First-principles data

transition-state theory on rev-vdW-DF2//r²SCAN+rVV10 predicts that the reaction Hf(NMe2)4 → Hf(NMe2)3* + NMe2* (Hf(NMe2)4 = tetrakis(dimethylamido)hafnium) at a full inhibitor layer of butanethiol (bound by BuSH → C4H9S* + ½ H2; 7.0 per nm²), less one molecule per cell, on bare Rh(111) slab (0.99 nm² cell, gas at 10 Pa) (remark: not checked against measurements; a surface atom is drawn up, over an unknown barrier; from a constrained structure, not a true saddle; its electronic state is in doubt; r2SCAN+rVV10's magnetism here may be an artefact; the final products' energy is unknown; the reference layer relaxed to a lower form; with estimated vibrations) has a log10 of the net rate per site in s⁻¹ at 150 °C, ignoring competing reactions of -74.9, a log10 of the net rate per site in s⁻¹ at 250 °C, ignoring competing reactions of -61.9 and a log10 of the net rate per site in s⁻¹ at 350 °C, ignoring competing reactions of -53.0.